Compound  Space group  Case  Functional  Result
ZnCdGaAl3O8  R3m  -  r2SCAN+D3(BJ)  directionally averaged hole effective mass (harmonic mean) 1.091 m_0
Ti2ZrSnO8  I-4, No. 82  +2.4% uniaxial strain along [001], other dimensions held  DFT-PBEsol  directionally averaged hole effective mass (harmonic mean) 3.017 m_0; strain-induced change in total energy 4.028 meV/atom; uniaxial normal stress (compression negative) 5.348 GPa